Computed values

rev-vdW-DF2 gives subsurface interstitial O under the Ru/Si-terminated CsCl-type RuSi(110) surface (1.4 O atoms/nm², most stable site 2.15 to 4.3 Å deep) (remark: this method missed its lab check on pure metals) an absorption energy (O referenced to gas-phase H2O − H2, negative = exothermic) of 3.29 eV and an E_rel with respect to O_ads of 3.53 eV.
RPBE + Boltzmann transport with electron-phonon scattering predicts that rocksalt YAs (space group Fm-3m) (remark: the same calculation in r2SCAN missed its lab check on Hall coefficients for a constant mean free path; the functionals disagree on the Hall coefficient's sign) has an ordinary RH at 295 K (low-field limit, negative if electron-like) of -3.32 ×10⁻¹⁰ m³/C and a lattice-scattering-limited Hall mobility at 295 K of 11 cm2/V·s.
ωB97M-V//ωB97X-D3(BJ) predicts that the gas-phase dissociative ionization e⁻ + Rh(MeCp)(CO)2 → Rh(MeCp)(CO)⁺ + CO + 2 e⁻ (remark: not checked against measurements; far from the other functionals) has a thermodynamic energy threshold E_thr at 0 K of 8.68 eV.
DFT-HSE06 predicts that near-interface oxygen vacancy in a-Al2O3/a-InGa3Zn2O8 (1.2 Å deep in the a-Al2O3 layer measured from interface 1, bonded to 2 Al and 1 Ga) (remark: one site in one model; one charge is only metastable; a nearby site is lower; a lower state of another sort isn't counted; includes a wider rearrangement of the stack; not converged with the cell's size; a lower structure may be missing; this method missed its lab check; includes rebonding) has a vertical transition level relative to the a-InGa3Zn2O8 valence band maximum, q = +1 → +2 of 1.18 eV, an ionic relaxation energy in charge state +2 after a vertical transition from charge state +1 of 2.35 eV and an offset ΔQ of the potential energy minima in the configuration coordinate diagram, +2/+1 of 11.4 amu^½ Å.